r²SCAN predicts that PbMoHf2 [P4/mmm, No. 123] has a density of 13.49 g/cc, an average distance from each atom to its closest neighbor of 2.943 Å, a unit cell dimension a of 3.530 Å, a c lattice constant of 6.522 Å and an avg. NN distance at the Pb site (14 neighbors) of 3.227 Å.
PBEsol predicts that TiAg2Te3 [Cmc21, No. 36] has a density of 5.954 g/cc, an average distance from each atom to its closest neighbor of 2.633 Å, a unit cell dimension a of 12.91 Å, a b-axis length of 7.498 Å, a c lattice constant of 7.450 Å and an avg. NN distance at the Ti site (4 neighbors) of 2.617 Å.